Calculated properties

Within Boltzmann equation in r²SCAN+U, with Bi's mass set to 45, BiNiIO$_6$ (P$\bar{3}$1c, #163) (temperature: 300, mass of: Bi, mass: 45.0) (remark: without scattering by spins) is found to have a b-axis κ$_L$ at room temperature (r2SCAN+U, phonon BTE, one element's mass altered) of 7.01 W/(m·K) and a κ$_L$ along c at room temperature (r2SCAN+U BTE, modified mass for one element) of 5.27 W/(m·K). SrMnO2I (Cmcm) (temperature: 300, mass of: I, mass: 35.5) was studied in Boltzmann equation in r²SCAN+U, with I's mass set to 35.5 (remark: without scattering by spins), where its b-axis κ$_L$ at room temperature (r2SCAN+U, phonon BTE, one element's mass altered) equals 1.49 W/(m·K) and its κ$_L$ along c at room temperature (r2SCAN+U BTE, modified mass for one element) equals 9.30 W/(m·K). Ra2CrNbO6 (P63/mmc) (temperature: 300, mass of: Ra, mass: 137.3) was studied in Boltzmann equation in r²SCAN+U, with Ra's mass set to 137.3 (remark: without scattering by spins), where its b-axis κ$_L$ at room temperature (r2SCAN+U, phonon BTE, one element's mass altered) equals 4.58 W/(m·K) and its κ$_L$ along c at room temperature (r2SCAN+U BTE, modified mass for one element) equals 4.82 W/(m·K). Within Boltzmann equation in r²SCAN+U, with Mn's mass set to 120, LiNiMnO$_4$ (Imma, #74) (temperature: 300, grain: 20, mass of: Mn, mass: 120.0) (remark: without scattering by spins) is found to have a b-axis κ$_L$ at room temperature (r2SCAN+U, phonon BTE, one element's mass altered) of 25.50 W/(m·K), a κ$_L$ along c at room temperature (r2SCAN+U BTE, modified mass for one element) of 15.85 W/(m·K) and a κ$_l$,avg (grain size 20 nm, T = 300 K, BTE/r2SCAN+U, mass of one species changed) of 5.92 W/(m·K). Within Boltzmann equation in r²SCAN+U, with Mg's mass set to 52, MgFeCrO4 (P4122) (temperature: 300, mass of: Mg, mass: 52.0) (remark: without scattering by spins) is found to have a b-axis κ$_L$ at room temperature (r2SCAN+U, phonon BTE, one element's mass altered) of 28.26 W/(m·K) and a κ$_L$ along c at room temperature (r2SCAN+U BTE, modified mass for one element) of 30.25 W/(m·K). Mg$_4$VO$_5$ (R$\bar{3}$m, #166) (temperature: 300, mass of: Mg, mass: 40.1) was studied in Boltzmann equation in r²SCAN+U, with Mg's mass set to 40.1 (remark: without scattering by spins), where its b-axis κ$_L$ at room temperature (r2SCAN+U, phonon BTE, one element's mass altered) equals 23.61 W/(m·K) and its κ$_L$ along c at room temperature (r2SCAN+U BTE, modified mass for one element) equals 21.34 W/(m·K). Within Boltzmann equation in r²SCAN+U, with Ca's mass set to 24.3, CaNb$_4$VO$_{12}$ (P1, #1) (temperature: 300, mass of: Ca, mass: 24.3) (remark: without scattering by spins) is found to have a b-axis κ$_L$ at room temperature (r2SCAN+U, phonon BTE, one element's mass altered) of 3.79 W/(m·K) and a κ$_L$ along c at room temperature (r2SCAN+U BTE, modified mass for one element) of 2.87 W/(m·K). CoGa$_2$O$_4$ (cobalt gallate) (Fd$\bar{3}$m, #227) (temperature: 300, mass of: Ga, mass: 52.0) was studied in Boltzmann equation in r²SCAN+U, with Ga's mass set to 52 (remark: without scattering by spins), where its b-axis κ$_L$ at room temperature (r2SCAN+U, phonon BTE, one element's mass altered) equals 24.68 W/(m·K) and its κ$_L$ along c at room temperature (r2SCAN+U BTE, modified mass for one element) equals 24.68 W/(m·K). Within Boltzmann equation in r²SCAN+U, with Y's mass set to 138.9, YMoO3 (Pnma) (temperature: 300, mass of: Y, mass: 138.9) (remark: without scattering by spins) is found to have a b-axis κ$_L$ at room temperature (r2SCAN+U, phonon BTE, one element's mass altered) of 1.97 W/(m·K) and a κ$_L$ along c at room temperature (r2SCAN+U BTE, modified mass for one element) of 1.46 W/(m·K). Na$_2$Ni$_3$O$_6$ (C2/m, #12) (temperature: 300, mass of: Na, mass: 7.0) was studied in Boltzmann equation in r²SCAN+U, with Na's mass set to 7 (remark: without scattering by spins), where its b-axis κ$_L$ at room temperature (r2SCAN+U, phonon BTE, one element's mass altered) equals 24.76 W/(m·K) and its κ$_L$ along c at room temperature (r2SCAN+U BTE, modified mass for one element) equals 6.53 W/(m·K).